| Crystal | Space group | System | Functional | Remark | Result |
|---|---|---|---|---|---|
| Co₄Cu₅Ni₂Pt | Pmm2, orthorhombic | - | PBE | - | calculated band gap 0.0 eV |
| CdMg₃SeTe₃ | Pmm2, orthorhombic | Ga_Mg defect (next to 1 Se and 3 Te), 1 out of 12 | PBEsol | doubtful | net spin moment of the cell 0.498 μB; largest spin moment on one atom 0.116 μB |
| Ga₂NP | P3m1, trigonal | - | PBEsol | - | volume 16 Å³ per atom |
| CrB-type vanadium monoboride | - | (001) surface plane, 8.9-Å-thick slab | PBE | - | work function 3.9 eV |